DFT results

Formula & Symmetry & Method & Result \\
\hline
P$_{2}$S$_{8}$Ti & P$\bar{4}$n2 & r2SCAN+rVV10 & mean Ti on-site force constant 209 N/m; mean P on-site force constant 368 N/m; mean S on-site force constant 166 N/m \\
LuCu2O4 & I41/a & r2SCAN & mean Lu on-site force constant 199 N/m; mean Cu on-site force constant 322 N/m; mean O on-site force constant 209 N/m \\